Computed values

[DFT-r2SCAN] orthorhombic MgPd5Zn6 intermetallic [No. 71]: calculated band gap = 0.00 eV
[DFT-HSE06] hexagonal BaGePoO6 [No. 188]: calculated band gap = 3.00 eV
[DFT-r2SCAN] FeB-type YNi: calculated band gap = 0.00 eV
[DFT-HSE06] Ruddlesden–Popper K3Cd2F7: calculated band gap = 5.56 eV
[DFT-r2SCAN] CuIr2Te4 [Fd-3m]: calculated band gap = 0.00 eV
[DFT-HSE06] monoclinic TaOBr2Cl [No. 12]: calculated band gap = 3.46 eV
[DFT-HSE06] Ag2CoPdF6 [P-1]: calculated band gap = 2.86 eV
[r2SCAN+U] monoclinic thallium copper manganese chloride Tl3CuMn2Cl9 [No. 12]: calculated band gap = 0.46 eV
[DFT-HSE06] tetragonal yttrium cobalt palladium germanide YCoPdGe2 [No. 119]: calculated band gap = 0.00 eV
[DFT-HSE06] TlCdCl2F [P21/m]: calculated band gap = 4.62 eV
[DFT-r2SCAN] hexagonal ZrPdCuAl intermetallic [No. 187]: calculated band gap = 0.00 eV
[DFT-HSE06] trigonal barium lanthanum iridium oxide BaLaIrO6 [No. 149]: calculated band gap = 0.42 eV
[DFT-HSE06] KMgH3 [Pm-3m]: calculated band gap = 3.56 eV
[DFT-HSE06] triclinic Cr2MoSiO6 [No. 1]: calculated band gap = 2.18 eV
[DFT-r2SCAN] triclinic Ag3Ga2Al4 intermetallic [No. 2]: calculated band gap = 0.00 eV
[DFT-HSE06] orthorhombic yttrium bismuth chromium oxide YBiCr2O8 [No. 22]: calculated band gap = 1.66 eV